Computed values

formula & space group & method & result \\
\hline
Al2ZrTe6 & Pm & r2SCAN+D4 & calculated density 4.90 g/cc; decomposition energy (negative if stable) 112 meV atom⁻¹; electronic density of states at the Fermi level N(EF) 0.26 per eV per atom \\
IrIn & P63/mmc & PBE & magnetic moment per atom 0.00 μB per atom \\